Computed values

[DFT (r2SCAN)] As4 Cr1 Rh3 (Pm): orbital-resolved DOS at EF for Cr 3d (eV⁻¹ per Cr atom) = 0.68, orbital-resolved DOS at EF for Rh 4d (eV⁻¹ per Rh atom) = 0.44, orbital-resolved DOS at EF for As 4s (eV⁻¹ per As atom) = 0.054, orbital-resolved DOS at EF for As 4p (eV⁻¹ per As atom) = 0.22